Computed values

DFT (r2SCAN) predicts that Li₄Ti₁₁B₆O₁₂ (P31m) has a calculated density of 4.54 g/cm³, an energy relative to competing phases of 54 meV atom⁻¹, an E_coh of 6.23 eV atom⁻¹ and a Fermi-level density of states of 0.11 per eV per atom.